Rb2KInBr4 (P2/m) by r2SCAN+rVV10 → minimum potassium–bromine bond distance d_min 3.29 Å, minimum indium–bromine bond distance d_min 3.31 Å, minimum rubidium–bromine bond distance d_min 3.39 Å
C30H22Cl4CuN8O4 (P-1) by r2SCAN+rVV10 → modulus of rigidity 7.8 GPa, E-modulus 19.9 GPa, Poisson's ratio 0.27, ρ_calc 1.76 g/cm3, modulus of hydrostatic compression 12.5 GPa, Ranganathan–Ostoja-Starzewski anisotropy index 4.4
body-centered cubic vanadium by DFT (r2SCAN) → plasma frequency 8.26 eV, root-mean-square Fermi velocity 4.57 ×10⁵ m/s, product of resistivity and mean free path 3.52 ×10⁻¹⁶ Ω m² [measured: plasma energy 5.29 eV (from infrared Drude fit, optical)]
Li3Fe2RhO6 (C2/m) by r2SCAN+U shifted to the HSE06 gap → refractive index n (λ → ∞) 2.24, optical permittivity ε_opt 5.02, n at 589 nm 2.38, Δn (long-wavelength limit) 0.275, birefringence at 589 nm 0.383, Abbe's number 9.2
tetragonal ScZnGe2 (I4/mmm) by DFT (r2SCAN) → ρλ along the worst axis 18.4 ×10⁻¹⁶ Ω m²
orthorhombic Sr6Co(CN2)2N3 (P2_12_12) by DFT (r2SCAN) → hole effective mass along c 1.2 m0
rhombohedral Ba7Ge(BO3)6 (R-3) by DFT (r2SCAN) → C11 105 GPa, C12 40.5 GPa, C13 61.4 GPa, C33 143 GPa, C44 28.8 GPa, C14 0.5 GPa
Ca6IrAu (P-31c) by DFT (r2SCAN) → imaginary dielectric function ε_2 (interband only) at 3 eV 3.9, imaginary dielectric function ε_2 (interband only) at 5 eV 2.9
Sc6ZnIn (P4/mmm) by DFT (r2SCAN) → orbital-resolved DOS at E_F for Sc 3d (eV⁻¹ per Sc atom) 0.94, orbital-resolved DOS at E_F for Zn 3d (eV⁻¹ per Zn atom) 0.015, orbital-resolved DOS at E_F for In 5s (eV⁻¹ per In atom) 0.006, orbital-resolved DOS at E_F for In 5p (eV⁻¹ per In atom) 0.15
tetragonal ScMn2Ga5 (I4/mmm) by DFT (r2SCAN) (remark: metallic, and in good metals electrons carry most of the heat) → bulk/shear modulus ratio 1.37, longitudinal sound velocity v_L 5.07 km s⁻¹, transverse elastic wave velocity v_t 3.09 km s⁻¹, mean sound speed 3.41 km s⁻¹, T_Debye 407 K, theoretical minimum κ_L 1.0 W/(m·K)
hexagonal Ti6AlSb2 (P-62m) by DFT (r2SCAN) → V_zz(Al) -1.88 ×10²¹ V/m², quadrupole asymmetry parameter for aluminum 0.00, magnitude of C_Q(Al) 6.65 MHz, Al NQR frequency ν_NQR (highest line) 2.00 MHz, V_zz(Sb) 5.02 ×10²¹ V/m², quadrupole asymmetry parameter for antimony 0.00
rhombohedral Ag3Ti3S8 (R-3m) by DFT (r2SCAN) → imaginary dielectric function ε_2 (interband only) at 3 eV 6.0, imaginary dielectric function ε_2 (interband only) at 5 eV 8.6